{"compound": "rhombohedral Ho₂CCl₂", "space_group": "R3̄m", "method": "BSE on r2SCAN", "chlorine K-edge XANES linear dichroic signal [Mb]": 0.06, "E_CBM − E_peak for the first Cl K-edge XANES peak (BSE) [eV]": -3.3}
{"compound": "Cl", "space_group": "Cmce", "method": "BSE on r2SCAN", "chlorine K-edge XANES linear dichroic signal [Mb]": 1.04, "E_CBM − E_peak for the first Cl K-edge XANES peak (BSE) [eV]": 4.0}
{"compound": "monoclinic Sb₃O₄Cl", "space_group": "P2/c", "method": "BSE on r2SCAN", "chlorine K-edge XANES linear dichroic signal [Mb]": 0.14, "E_CBM − E_peak for the first Cl K-edge XANES peak (BSE) [eV]": 0.2}
{"compound": "Li5PSe4Cl2", "space_group": "Amm2", "method": "BSE on r2SCAN", "chlorine K-edge XANES linear dichroic signal [Mb]": 0.10, "E_CBM − E_peak for the first Cl K-edge XANES peak (BSE) [eV]": -4.0}